Calculated properties

The etch step (*Ge)SiF3 + HF(g) → *GeH + SiF4(g) (HF breaking the last Si-Ge back bond) on H/Ge(111) at a coverage of one H on every top-layer Ge atom (1.25 nm² cell) was studied in r²SCAN+rVV10 (remark: its k-points omit Γ, so the gap may be too wide), where its lowest unoccupied energy level of the slab relative to vacuum after the reaction step and removal of any gaseous product equals -3.20 eV.